Simulation summary

When the reaction [C2H5S]* + MoCl5 → Cl* + [C2H5S]MoCl4 at a full inhibitor layer of ethanethiol (bound by EtSH + OH* → C2H5S* + H2O; 4.5 per nm²) on amorphous Al$_2$O$_3$ film surface with an areal OH density of 7.2/nm² (1.11 nm² of surface per supercell) is calculated with optB88-vdW//r2SCAN+rVV10 (remark: not checked against measurements; from a constrained structure, not a true saddle; one patch of a glass that a learned potential made; the slab has a lower form), the transition-state energy (relative to the separated reactants) is -0.94 eV and the activation barrier (from the adsorbed state) is 0.33 eV.
When Se-substitutional Cl in freestanding ML 1T-PtSe$_2$ is calculated with HSE06 (remark: such sites, shapes and spins missed their lab check), the distance from the Cl atom to its nearest neighbour, Pt (charge -1) is 2.39 Å and the Bader charge of the Cl atom (charge -1) is -0.49 e.
When an O atom (neighbours Ga at 1.87 Å (which has 4 O), Zn at 1.97 Å (4 O), Zn at 2.02 Å (4 O), Zn at 2.05 Å (4 O); 3.07 Å from the defect) at an O vacancy holding one H (charge +1; as H on metal; the missing O was bonded to 4 Zn; nearest metals Zn at 1.8 Å, Zn at 2.0 Å, Zn at 2.5 Å, Zn at 3.0 Å and Ga at 3.0 Å) in non-crystalline Ga-Zn oxide of metal composition Ga:Zn = 1:2 is calculated with r2SCAN ΔSCF (remark: not checked against measurements; a learned potential made the glass; without the cell's charged background, about 0.2 eV higher per unit of positive charge), the core-level O 1s binding-energy shift (relative to its element's mean in the defect-free film) is 0.48 eV.
When (cyclopentadienyl)tris(dimethylamido)hafnium adsorbed on a full inhibitor layer of thiophene (bound by thiophene → C4H4S*; 2.5 per nm²) on bare Ru(0001) (1.57 nm² cell) is calculated with transition-state theory on optB88-vdW//r2SCAN+rVV10 (remark: not checked against measurements; with estimated vibrations), the Arrhenius activation energy of molecular desorption (250 °C) is 1.00 eV, the log10 of the rate constant of molecular desorption in s⁻¹ (150 °C) is 7.2, the log10 of the rate constant of molecular desorption in s⁻¹ (250 °C) is 9.5 and the log10 of the rate constant of molecular desorption in s⁻¹ (350 °C) is 11.0.
We ran r2SCAN+rVV10 on atomic O adsorbed on bare GaAs(110) (coverage 0.74 per nm²) (remark: a bond of the surface opens) and found that its net Bader charge on the adsorbate is -1.20 e, its vacuum level shift on adsorption is 0.09 eV and its magnitude of the adsorbate's Hirshfeld spin moment is 0.00 μB.
We ran harmonic transition-state theory on r2SCAN+rVV10//rev-vdW-DF2 on Si$_2$H$_6$* + Cl* → SiH$_3$SiH$_2$* + HCl* on Si-terminated TaSi$_2$(10$\bar{1}$2) (remark: the same calculation in rev-vdW-DF2 missed its lab check on barriers; a lower path, on which other bonds change too, may exist) and found that its log10 of the backward rate constant in s⁻¹ (300 °C, per site at unit coverages) is 1.5.
We ran r2SCAN ΔSCF on the nearest metal to an H on metal at an O vacancy holding one H (charge +1) in amorphous InGaZnO4 of low density (5.53 g/cm³) (remark: not checked against measurements; a learned potential made the glass; some sites aren't minima in HSE06; some sites include a lasting rearrangement of the glass) and found that its scatter (1σ) of the core-level In 3d binding-energy shift (over 6 sites where that is In) is 0.24 eV.
When a free-standing (11-20) film of 6 cation layers cut from α (corundum, R-3c) Ga2O3 (indexed on a 5.0 × 5.0 × 13.4 Å cell, bare) is calculated with one-shot HSE06 on r2SCAN+rVV10 orbitals and geometries (remark: not checked against measurements), the surface energy (mean of both faces) is 1.42 J/m2, the energy relative to the bulk β (C2/m) phase is 358.7 meV per cation and the energy of the crystal that it was cut from relative to the bulk β (C2/m) phase is 72.4 meV per cation.
We ran optB88-vdW//rev-vdW-DF2 on the reaction SiH3OCH(CH2N(CH3)2)(CH3)* → dmap* + SiH3* on Ni/Si-terminated NiSi(010) (axes b < a < c) (dmap: 1-dimethylamino-2-propoxide) (remark: not checked against measurements; a pose with a barely broken bond is lower) and found that its reaction energy (each species adsorbed separately) is -0.83 eV.
When NbRh (space group P4/mmm) (structure optimized with r2SCAN) is calculated with PBEsol + Boltzmann transport with a constant mean free path (remark: the same calculation in r2SCAN missed its lab check; the lattice has imaginary phonons at 295 K in one or more functionals), the apparent carrier density from the size of the mean Hall coefficient at 295 K is 8.93 ×10²² cm⁻³ and the Hall mobility at 295 K per nm of mean free path is 1.21 cm²/(V s).
When a Zn atom (bonded to 5 O; 2.83 Å from the defect) at interstitial H (charge -1; as H on metal; nearest metals In at 1.7 Å, Zn at 2.8 Å, In at 3.1 Å, Ga at 3.2 Å and Ga at 3.2 Å) in amorphous mixed oxide of indium, gallium and zinc in the atomic proportions 3:2:1 is calculated with r²SCAN (remark: such values missed their lab check; a learned potential made the glass; usually not the lowest form at this charge), the quadrupole coupling C_Q of ⁶⁷Zn is 18.6 MHz and the field-gradient asymmetry η is 0.60.
We ran transition-state theory on r2SCAN-D4//PBE0-D3(BJ) on the gas-phase reaction NbMe5 + NH3 → NbMe4(NH2) + CH4 (remark: not checked against measurements; the barrier from the reactants' complex may be much higher) and found that its log10 of the rate per molecule in s⁻¹ under 100 Pa of the co-reactant (200 °C) is -2.4, its log10 of the rate per molecule in s⁻¹ under 100 Pa of the co-reactant (300 °C) is -1.6 and its log10 of the rate per molecule in s⁻¹ under 100 Pa of the co-reactant (400 °C) is -1.0.